wurtzite Ga0.75Sc0.25N with 4.17% Lu on the cation sublattice (zero external stress, random alloy modelled by one Ga34Sc12Lu2N48 SQS, no domain walls) was studied in r²SCAN+rVV10 (remark: not checked against measurements), where its e33 piezoelectric coefficient equals 1.66 C m⁻², its e31 piezoelectric coefficient equals -0.54 C m⁻², its e15 piezoelectric coefficient equals -0.28 C m⁻² and its piezoelectric modulus e31,f of a laterally clamped film equals -1.35 C m⁻².
Within LDA, polar orthorhombic (Pca21) ZrO2 with Ge on 6.25% of the cation sites ((001) film at -3% biaxial strain, one quasi-random Zr30Ge2O64 cell, single domain, axis 1 the long one and 3 along the polarization as counted from fluorite) (remark: not checked against measurements) is found to have an e33 piezoelectric coefficient of -1.16 C m⁻², an e31 piezoelectric coefficient of -0.76 C m⁻², an e32 piezoelectric coefficient of -2.50 C m⁻², an e15 piezoelectric coefficient of 0.01 C m⁻² and an e24 piezoelectric coefficient of 1.04 C m⁻².
Within LDA, wurtzite Al0.67Sc0.33N with 2.08% Gd on the cation sublattice (zero external stress, random alloy modelled by one Al31Sc16GdN48 SQS, no domain walls) (remark: not checked against measurements) is found to have an e33 piezoelectric coefficient of 2.87 C m⁻², an e31 piezoelectric coefficient of -0.79 C m⁻², an e15 piezoelectric coefficient of -0.27 C m⁻² and a piezoelectric modulus e31,f of a laterally clamped film of -2.98 C m⁻².
w-Al0.75Sc0.25N with Zn at 12.5% of the metal sites and charge-balancing vacancies at 4.17% of the N sites (zero external stress, random alloy modelled by one Al30Sc12Zn6N46 SQS, no domain walls) was studied in r²SCAN (remark: not checked against measurements), where its e33 piezoelectric coefficient equals 2.20 C m⁻², its e31 piezoelectric coefficient equals -0.55 C m⁻², its e15 piezoelectric coefficient equals -0.23 C m⁻² and its piezoelectric modulus e31,f of a laterally clamped film equals -1.73 C m⁻².
Within r²SCAN+rVV10, Hf0.5Zr0.5O2:Eu (Pca2₁, 6.25% cation-site substitution, 1.56% of O sites vacant for charge balance) (fully relaxed, one Hf15Zr15Eu2O63 special quasirandom structure (SQS), single-domain, x_1 along the long axis and x_3 along P, with P referenced to fluorite) (remark: not checked against measurements) is found to have an e33 piezoelectric coefficient of -1.55 C m⁻², an e31 piezoelectric coefficient of -1.41 C m⁻², an e32 piezoelectric coefficient of -1.68 C m⁻², an e15 piezoelectric coefficient of -0.21 C m⁻² and an e24 piezoelectric coefficient of 0.65 C m⁻².
Within HSE, (Mg, Hf)-codoped wurtzite AlN (12.5% and 12.5% of cation sites, respectively) with the dopants ordered into continuous columns parallel to c (no applied stress or strain, Al36Mg6Hf6N48 cell, mono-domain) (remark: not checked against measurements) is found to have an e33 piezoelectric coefficient of 2.06 C m⁻², an e31 piezoelectric coefficient of -0.72 C m⁻², an e15 piezoelectric coefficient of -0.27 C m⁻² and a piezoelectric modulus e31,f of a laterally clamped film of -1.57 C m⁻².
wurtzite GaN with Sr on 4.17% of the cation sites and Hf on 4.17% of the cation sites (stress-free, one quasi-random Ga44Sr2Hf2N48 cell, single domain) was studied in HSE (remark: not checked against measurements), where its e33 piezoelectric coefficient equals 0.95 C m⁻², its e31 piezoelectric coefficient equals -0.42 C m⁻², its e15 piezoelectric coefficient equals -0.30 C m⁻² and its piezoelectric modulus e31,f of a laterally clamped film equals -0.71 C m⁻².
ZrO2:Ca (Pca2₁, 9.38% cation-site substitution, 4.69% of O sites vacant for charge balance) (fully relaxed, one Zr29Ca3O61 special quasirandom structure (SQS), single-domain, x_1 along the long axis and x_3 along P, with P referenced to fluorite) was studied in HSE (remark: not checked against measurements; the polar phase is strongly distorted; functionals disagree widely), where its e33 piezoelectric coefficient equals 3.40 C m⁻².
wurtzite AlN with Hf on 4.17% of the cation sites and C on 4.17% of the anion sites (stress-free, one quasi-random Al46Hf2C2N46 cell, single domain) was studied in HSE (remark: not checked against measurements), where its e33 piezoelectric coefficient equals 1.95 C m⁻², its e31 piezoelectric coefficient equals -0.67 C m⁻², its e15 piezoelectric coefficient equals -0.28 C m⁻² and its piezoelectric modulus e31,f of a laterally clamped film equals -1.29 C m⁻².
wurtzite GaN with 8.33% Sc on the cation sublattice ((0001) monodomain film, in-plane biaxial strain +2%, a single quasi-random Ga44Sc4N48 configuration) was studied in r²SCAN+rVV10 (remark: not checked against measurements), where its e33 piezoelectric coefficient equals 1.34 C m⁻², its e31 piezoelectric coefficient equals -0.30 C m⁻², its e15 piezoelectric coefficient equals -0.19 C m⁻² and its piezoelectric modulus e31,f of a laterally clamped film equals -0.73 C m⁻².
Within r²SCAN+rVV10, wurtzite GaN with Zn on 8.33% of the cation sites and Ti on 8.33% of the cation sites ((0001) film at 0% biaxial strain, one quasi-random Ga40Zn4Ti4N48 cell, single domain) (remark: not checked against measurements) is found to have an e33 piezoelectric coefficient of 0.90 C m⁻², an e31 piezoelectric coefficient of -0.43 C m⁻², an e15 piezoelectric coefficient of -0.26 C m⁻² and a piezoelectric modulus e31,f of a laterally clamped film of -0.70 C m⁻².
wurtzite AlN with 8.33% Sb on the cation sublattice (zero external stress, random alloy modelled by one Al44Sb4N48 SQS, no domain walls) was studied in HSE (remark: not checked against measurements), where its e33 piezoelectric coefficient equals 0.84 C m⁻², its e31 piezoelectric coefficient equals -0.54 C m⁻², its e15 piezoelectric coefficient equals -0.08 C m⁻² and its piezoelectric modulus e31,f of a laterally clamped film equals -0.78 C m⁻².
Within LDA, Hf0.5Zr0.5O2:Sr (Pca2₁, 3.12% cation-site substitution, 1.56% of O sites vacant for charge balance) ((111) thin film under -1% epitaxial strain, equal biaxial, one Zr16Hf15SrO63 SQS supercell, single-domain, Cartesian 1 along the longest lattice vector of the polar cell, 3 along +P with fluorite as the zero of polarization) (remark: not checked against measurements) is found to have an e33 piezoelectric coefficient of -1.88 C m⁻², an e31 piezoelectric coefficient of -0.96 C m⁻², an e32 piezoelectric coefficient of -1.71 C m⁻², an e15 piezoelectric coefficient of -0.11 C m⁻² and an e24 piezoelectric coefficient of 0.68 C m⁻².
Within LDA, Hf0.75Zr0.25O2:Sr (Pca2₁, 6.25% cation-site substitution, 3.12% of O sites vacant for charge balance) (fully relaxed, one Hf23Zr7Sr2O62 special quasirandom structure (SQS), single-domain, x_1 along the long axis and x_3 along P, with P referenced to fluorite) (remark: not checked against measurements) is found to have an e33 piezoelectric coefficient of -1.55 C m⁻², an e31 piezoelectric coefficient of -0.93 C m⁻², an e32 piezoelectric coefficient of -1.62 C m⁻², an e15 piezoelectric coefficient of -0.15 C m⁻² and an e24 piezoelectric coefficient of 0.57 C m⁻².
Within r²SCAN+rVV10, Zn and Zr co-doped wurtzite GaN (8.33% and 8.33% of cation sites, respectively) (zero external stress, random alloy modelled by one Ga40Zn4Zr4N48 SQS, no domain walls) (remark: not checked against measurements) is found to have an e33 piezoelectric coefficient of 1.20 C m⁻², an e31 piezoelectric coefficient of -0.51 C m⁻², an e15 piezoelectric coefficient of -0.31 C m⁻² and a piezoelectric modulus e31,f of a laterally clamped film of -0.90 C m⁻².
Within GGA-PBEsol, polar orthorhombic ZrO2 (space group Pca2_1) with 3.12% of the cations replaced by Ba and 6.25% by Nb (fully relaxed, one Zr29Nb2BaO64 special quasirandom structure (SQS), single-domain, x_1 along the long axis and x_3 along P, with P referenced to fluorite) (remark: not checked against measurements) is found to have an e33 piezoelectric coefficient of -1.69 C m⁻², an e31 piezoelectric coefficient of -2.00 C m⁻², an e32 piezoelectric coefficient of -1.91 C m⁻², an e15 piezoelectric coefficient of -0.24 C m⁻² and an e24 piezoelectric coefficient of 0.90 C m⁻².
Mg and Ti co-doped wurtzite Al0.75Sc0.25N (8.33% and 8.33% of cation sites, respectively) (zero external stress, random alloy modelled by one Al28Sc12Ti4Mg4N48 SQS, no domain walls) was studied in r²SCAN+rVV10 (remark: not checked against measurements), where its e33 piezoelectric coefficient equals 2.57 C m⁻², its e31 piezoelectric coefficient equals -0.69 C m⁻², its e15 piezoelectric coefficient equals -0.22 C m⁻² and its piezoelectric modulus e31,f of a laterally clamped film equals -2.40 C m⁻².
polar orthorhombic ZrO2 (space group Pca2_1) with 6.25% of the cations replaced by Ba and 6.25% by W (fully relaxed, one Zr28Ba2W2O64 special quasirandom structure (SQS), single-domain, x_1 along the long axis and x_3 along P, with P referenced to fluorite) was studied in r²SCAN (remark: not checked against measurements; the polar phase is strongly distorted; functionals disagree widely), where its e33 piezoelectric coefficient equals -4.76 C m⁻².
Within LDA, Hf0.5Zr0.5O2:Cd (Pca2₁, 6.25% cation-site substitution, 3.12% of O sites vacant for charge balance) (fully relaxed, one Hf15Zr15Cd2O62 special quasirandom structure (SQS), single-domain, x_1 along the long axis and x_3 along P, with P referenced to fluorite) (remark: not checked against measurements) is found to have an e33 piezoelectric coefficient of -1.29 C m⁻², an e31 piezoelectric coefficient of -0.70 C m⁻², an e32 piezoelectric coefficient of -1.42 C m⁻², an e15 piezoelectric coefficient of -0.01 C m⁻² and an e24 piezoelectric coefficient of 0.64 C m⁻².
Within LDA, wurtzite-type Al0.67Sc0.33N doped with beryllium on 2.08% of the cation sites and oxygen on 2.08% of the anion sites (zero external stress, random alloy modelled by one Al31Sc16BeN47O SQS, no domain walls) (remark: not checked against measurements) is found to have an e33 piezoelectric coefficient of 2.95 C m⁻², an e31 piezoelectric coefficient of -0.73 C m⁻², an e15 piezoelectric coefficient of -0.23 C m⁻² and a piezoelectric modulus e31,f of a laterally clamped film of -2.92 C m⁻².
Within LDA, wurtzite AlN with 8.33% Sc on the cation sublattice ((0001) monodomain film, in-plane biaxial strain +2%, a single quasi-random Al44Sc4N48 configuration) (remark: not checked against measurements) is found to have an e33 piezoelectric coefficient of 2.44 C m⁻², an e31 piezoelectric coefficient of -0.62 C m⁻², an e15 piezoelectric coefficient of -0.21 C m⁻² and a piezoelectric modulus e31,f of a laterally clamped film of -1.77 C m⁻².
Mg and Ti co-doped wurtzite AlN (16.7% and 16.7% of cation sites, respectively) ((0001) monodomain film, in-plane biaxial strain +1%, a single quasi-random Al32Mg8Ti8N48 configuration) was studied in GGA-PBEsol (remark: not checked against measurements), where its e33 piezoelectric coefficient equals 2.34 C m⁻², its e31 piezoelectric coefficient equals -0.59 C m⁻², its e15 piezoelectric coefficient equals -0.19 C m⁻² and its piezoelectric modulus e31,f of a laterally clamped film equals -1.95 C m⁻².
Within r²SCAN+rVV10, polar orthorhombic (Pca21) Hf0.5Zr0.5O2 with Ti on 6.25% of the cation sites ((111) film at -1% biaxial strain, one quasi-random Hf15Zr15Ti2O64 cell, single domain, axis 1 the long one and 3 along the polarization as counted from fluorite) (remark: not checked against measurements) is found to have an e33 piezoelectric coefficient of -1.79 C m⁻², an e31 piezoelectric coefficient of -1.82 C m⁻², an e32 piezoelectric coefficient of -1.90 C m⁻², an e15 piezoelectric coefficient of -0.31 C m⁻² and an e24 piezoelectric coefficient of 0.74 C m⁻².
Within r²SCAN, Hf0.5Zr0.5O2:La (Pca2₁, 6.25% cation-site substitution, 1.56% of O sites vacant for charge balance) ((111) thin film under -2% epitaxial strain, equal biaxial, one Hf15Zr15La2O63 SQS supercell, single-domain, Cartesian 1 along the longest lattice vector of the polar cell, 3 along +P with fluorite as the zero of polarization) (remark: not checked against measurements) is found to have an e33 piezoelectric coefficient of -1.49 C m⁻², an e31 piezoelectric coefficient of -1.27 C m⁻², an e32 piezoelectric coefficient of -1.74 C m⁻², an e15 piezoelectric coefficient of -0.18 C m⁻² and an e24 piezoelectric coefficient of 0.67 C m⁻².